Calculated properties

amorphous SiO2 with 4.1 OH/nm², reaction O-H* + HfCp2Me2 → O-Hf(C5H5)2Me* + CH4 (HfCp2Me2 = bis(cyclopentadienyl)dimethylhafnium) at a full inhibitor layer of acetic acid (bound by AcOH + OH* → C2H3O2* + H2O; 3.4 per nm²), 1.45 nm² cell
functional: rev-vdW-DF2//r2SCAN+rVV10
remark: not checked against measurements; one patch of a glass that a learned potential made; the slab has a lower form
TS energy relative to separated reactants: 0.92 eV
activation energy from the adsorbed state: 1.61 eV
inhibitor-induced shift in transition-state energy (inhibited minus uninhibited surface, each at its best site): 1.64 eV